Calculated properties

Calculations on the reaction O-H* + O-Ti(OEt)3* → (O)2Ti(OEt)2* + EtOH (later ligand exchange; following O-H* + Ti(OEt)4 → O-Ti(OEt)3* + EtOH; the grafted Ti is bonded to one O of the surface) on SiO2 (amorphous, OH coverage 4.1 nm⁻²) (computational cell spanning 1.45 nm^2) with HSE06-D3(BJ)//r²SCAN+rVV10 (remark: may be largely strain; one patch of a glass that a learned potential made) yield a theoretical thin-slab band gap with surface states for the product surface after any gaseous product has desorbed of 5.66 eV, a vacuum-referenced highest occupied level of the reacted slab once any volatile product has desorbed of -8.09 eV and an E_LUMO of the reacted slab vs. vacuum (any gas-phase product removed) of -2.43 eV.